{"formula": "hexagonal CoNb3S6", "sg": "P6_322, No. 182", "xc": "r²SCAN", "nearest neighbours (Co–S) [Å]": 2.41, "nearest neighbours (Nb–S) [Å]": 2.47}
{"formula": "tetragonal TaMoN", "sg": "P4/nmm, No. 129", "xc": "r²SCAN", "nearest neighbours (Mo–N) [Å]": 2.19, "nearest neighbours (Ta–N) [Å]": 2.20}
{"formula": "monoclinic Cu3V2O9(O2)", "sg": "C2/m, No. 12", "xc": "r²SCAN", "nearest neighbours (O–O) [Å]": 1.20, "nearest neighbours (V–O) [Å]": 1.65, "nearest neighbours (Cu–O) [Å]": 1.82}
{"formula": "AlSb2S4Br", "sg": "C2/m", "xc": "r2SCAN+rVV10", "nearest neighbours (Al–S) [Å]": 2.41, "nearest neighbours (Sb–S) [Å]": 2.56, "nearest neighbours (Sb–Br) [Å]": 3.17}